{"formula": "Ga0.0625Al0.9375As/Ge0.96875Si0.03125 heterojunction grown on Ge(110)", "xc": "HSE06 + spin-orbit coupling", "hole barrier from the first layer into the second [eV]": -1.19, "calculated first layer's gap [eV]": 1.96, "calculated second layer's gap [eV]": 0.724}
{"formula": "NaNbO3/NaSbO3 heterojunction grown on NaNbO3(001)", "xc": "a dielectric-dependent hybrid + spin-orbit coupling", "hole barrier from the first layer into the second [eV]": 0.619, "calculated first layer's gap [eV]": 3.53, "calculated second layer's gap [eV]": 3.48}
{"formula": "SrHfO3/Ba0.5Pb0.5Hf0.75Ti0.25O3 heterojunction grown on KNbO3(001)", "xc": "a dielectric-dependent hybrid + spin-orbit coupling", "hole barrier from the first layer into the second [eV]": -1.14, "calculated first layer's gap [eV]": 6.32, "calculated second layer's gap [eV]": 3.67}
{"formula": "AgNbO3/BiSc0.75Al0.25O3 heterojunction grown on SrTiO3(001)", "xc": "a dielectric-dependent hybrid + spin-orbit coupling", "hole barrier from the first layer into the second [eV]": -0.00180, "calculated first layer's gap [eV]": 2.18, "calculated second layer's gap [eV]": 3.41}
{"formula": "β-Ga1.75In0.25O3/β-In0.5Al0.5GaO3 heterojunction grown on β-Ga1.75In0.25O3(010)", "xc": "a dielectric-dependent hybrid + spin-orbit coupling", "remark": "this method failed a lab check: barrier for holes", "hole barrier from the first layer into the second [eV]": -0.213}
{"formula": "Ge/In0.3125Al0.6875As0.75P0.25 heterojunction grown on Ge(110)", "xc": "HSE06 + spin-orbit coupling", "hole barrier from the first layer into the second [eV]": 0.952, "calculated first layer's gap [eV]": 0.716, "calculated second layer's gap [eV]": 1.73}
{"formula": "β-Ga1.75In0.25O3/β-Ga2O3 heterojunction grown on β-Ga1.75In0.25O3(001)", "xc": "a dielectric-dependent hybrid + spin-orbit coupling", "remark": "this method failed a lab check: barrier for holes", "hole barrier from the first layer into the second [eV]": -0.0456}
{"formula": "KTaO3/Bi0.5La0.5AlO3 heterojunction grown on NaTaO3(001)", "xc": "a dielectric-dependent hybrid + spin-orbit coupling", "hole barrier from the first layer into the second [eV]": -0.444, "calculated first layer's gap [eV]": 3.87, "calculated second layer's gap [eV]": 4.57}
{"formula": "β-Ga1.75Al0.25O3/β-Al1.25In0.5Ga0.25O3 heterojunction grown on β-Ga1.75Al0.25O3(010)", "xc": "a dielectric-dependent hybrid + spin-orbit coupling", "remark": "this method failed a lab check: barrier for holes", "hole barrier from the first layer into the second [eV]": 0.155}
{"formula": "In0.75Al0.25As0.3125P0.125Sb0.5625/Hg0.3125Mg0.6875S0.0625Se0.125Te0.8125 on MgSe0.1875Te0.8125(110)", "xc": "HSE06 + spin-orbit coupling", "hole barrier from the first layer into the second [eV]": 0.845, "calculated first layer's gap [eV]": 0.211, "calculated second layer's gap [eV]": 1.55}
{"formula": "β-In0.5Al0.5GaO3/β-AlGa0.5In0.5O3 heterojunction grown on β-AlGa0.5In0.5O3(010)", "xc": "a dielectric-dependent hybrid + spin-orbit coupling", "remark": "this method failed a lab check: barrier for holes", "hole barrier from the first layer into the second [eV]": 0.279}
{"formula": "SrSnO3/SrTiO3 on AgTaO3(001)", "xc": "a dielectric-dependent hybrid + spin-orbit coupling", "hole barrier from the first layer into the second [eV]": -1.02, "calculated first layer's gap [eV]": 4.67, "calculated second layer's gap [eV]": 3.44}
{"formula": "β-Ga1.75In0.25O3/β-Al0.25In0.5Ga1.25O3 heterojunction grown on β-Ga1.75In0.25O3(−201)", "xc": "a dielectric-dependent hybrid + spin-orbit coupling", "remark": "this method failed a lab check: barrier for holes", "hole barrier from the first layer into the second [eV]": -0.214}
{"formula": "Al0.1875Ga0.8125N/In0.125Al0.3125Ga0.5625N on Al0.1875Ga0.8125N(10−10)", "xc": "HSE06 + spin-orbit coupling", "remark": "this method failed a lab check: barrier for holes", "hole barrier from the first layer into the second [eV]": -0.112}
{"formula": "β-AlGaO3/β-Al0.75In0.25GaO3 on β-AlGaO3(010)", "xc": "a dielectric-dependent hybrid + spin-orbit coupling", "remark": "this method failed a lab check: barrier for holes", "hole barrier from the first layer into the second [eV]": -0.0868}
{"formula": "GaN/Al0.75In0.25N heterojunction grown on ZnO(10−10)", "xc": "HSE06 + spin-orbit coupling", "remark": "this method failed a lab check: barrier for holes", "hole barrier from the first layer into the second [eV]": 0.288}
{"formula": "Na0.5Ag0.5NbO3/NaTa0.75Nb0.25O3 on SrTiO3(001)", "xc": "a dielectric-dependent hybrid + spin-orbit coupling", "hole barrier from the first layer into the second [eV]": 0.993, "calculated first layer's gap [eV]": 2.49, "calculated second layer's gap [eV]": 4.07}
{"formula": "β-Ga1.5Al0.5O3/β-AlGaO3 heterojunction grown on β-Ga2O3(−201)", "xc": "a dielectric-dependent hybrid + spin-orbit coupling", "remark": "this method failed a lab check: barrier for holes", "hole barrier from the first layer into the second [eV]": 0.153}
{"formula": "β-Ga2O3/β-Al1.25In0.25Ga0.5O3 heterojunction grown on β-Al0.5Ga1.5O3(001)", "xc": "a dielectric-dependent hybrid + spin-orbit coupling", "remark": "this method failed a lab check: barrier for holes", "hole barrier from the first layer into the second [eV]": 0.197}
{"formula": "GaN/In0.125Al0.625Ga0.25N heterojunction grown on GaN(10−10)", "xc": "HSE06 + spin-orbit coupling", "remark": "this method failed a lab check: barrier for holes", "hole barrier from the first layer into the second [eV]": 0.244}
{"formula": "Pb0.5Sr0.5ZrO3/BaZrO3 heterojunction grown on BaZrO3(001)", "xc": "a dielectric-dependent hybrid + spin-orbit coupling", "hole barrier from the first layer into the second [eV]": 0.879, "calculated first layer's gap [eV]": 4.47, "calculated second layer's gap [eV]": 5.16}
{"formula": "β-Al0.25In0.5Ga1.25O3/β-Al0.25In0.25Ga1.5O3 heterojunction grown on β-Ga2O3(010)", "xc": "a dielectric-dependent hybrid + spin-orbit coupling", "remark": "this method failed a lab check: barrier for holes", "hole barrier from the first layer into the second [eV]": 0.119}
{"formula": "In0.3125Ga0.6875As0.3125Sb0.6875/Al0.4375Ga0.5625As0.125Sb0.875 heterojunction grown on InAs(001)", "xc": "HSE06 + spin-orbit coupling", "hole barrier from the first layer into the second [eV]": 0.136, "calculated second layer's gap [eV]": 1.11}
{"formula": "Sr0.5Pb0.5Sn0.5Ti0.5O3/Ba0.5Sr0.5TiO3 on K0.5Ag0.5NbO3(001)", "xc": "a dielectric-dependent hybrid + spin-orbit coupling", "hole barrier from the first layer into the second [eV]": 0.455, "calculated first layer's gap [eV]": 3.84, "calculated second layer's gap [eV]": 3.27}